{"compound": "tetragonal LiMnPO4", "space_group": "#113", "method": "r2SCAN0", "remark": "not the ground state", "highest spin moment of any atom [μ_B]": 4.597, "lab value": "LiMnPO4 (olivine, Pnma): ordered moment = 5.2 μB (for Mn, neutron diffraction)"}
{"compound": "CdCl2-type NiCl2", "system": "-1% biaxial strain in the (0001) plane", "method": "rev-vdW-DF2", "highest spin moment of any atom [μ_B]": 1.418, "strain energy per atom [meV/atom]": 1.833, "mean in-plane stress σ_∥ (positive = tensile) [GPa]": -1.246, "lab value": "unstrained NiCl2 (CdCl2 type, R-3m): ordered moment = 2.11 μB (for Ni)"}
{"compound": "trigonal MgNi2O3", "space_group": "#164", "system": "-3% biaxial strain in the (0001) plane", "method": "PBEsol0", "highest spin moment of any atom [μ_B]": 1.700}
{"compound": "orthorhombic MoVO3F2", "space_group": "#63", "method": "PBE+U", "highest spin moment of any atom [μ_B]": 2.590}